* moly disilicide (space group I4/mmm), freestanding (110) thin film (t = 1.81 nm), 8 monolayers, 300 K, transport along [1-1-1]: PBEsol + non-self-consistent spin-orbit coupling on rescaled r2SCAN geometries (remark: not checked against measurements) ballistic conductance per width G/W at -0.2 eV relative to the Fermi level 5.72 G₀/nm, ballistic conductance per width G/W at -0.1 eV relative to the Fermi level 4.81 G₀/nm, ballistic conductance per width G/W at +0.1 eV relative to the Fermi level 7.32 G₀/nm, ballistic conductance per width G/W at +0.2 eV relative to the Fermi level 7.11 G₀/nm
* titanium(III) nitride (space group Fm-3m), freestanding (100) thin film (t = 1.91 nm), 9 monolayers, 300 K, transport along [011]: r2SCAN (remark: not checked against measurements) ballistic conductance per width G/W at -0.2 eV relative to the Fermi level 26.9 G₀/nm, ballistic conductance per width G/W at -0.1 eV relative to the Fermi level 28.8 G₀/nm, ballistic conductance per width G/W at +0.1 eV relative to the Fermi level 30.3 G₀/nm, ballistic conductance per width G/W at +0.2 eV relative to the Fermi level 31.7 G₀/nm
* iridium (space group Fm-3m), freestanding (110) thin film (t = 1.36 nm), 10 monolayers, 300 K, transport along [001]: r2SCAN (remark: not checked against measurements) ballistic Landauer conductance per width 20.5 G₀/nm, specific ballistic conductance Gb/A 1.16 ×10¹⁵ S/m², Sharvin conductance per unit area relative to the bulk value 0.576, ratio of electrical conductivity to that of the bulk for a common constant relaxation time 0.283
* tantalum monoarsenide (space group I4_1md), freestanding (112) thin film (t = 1.8 nm), 16-atomic-layer slab, asymmetrically terminated, topmost layer Ta, 300 K, J ∥ [1-10]: PBEsol on rescaled r2SCAN geometries (remark: not checked against measurements; functionals differ widely on its moments) ballistic Landauer conductance per width 3.43 G₀/nm, specific ballistic conductance Gb/A 0.148 ×10¹⁵ S/m², Sharvin conductance per unit area relative to the bulk value 3.39, ratio of electrical conductivity to that of the bulk for a common constant relaxation time 0.939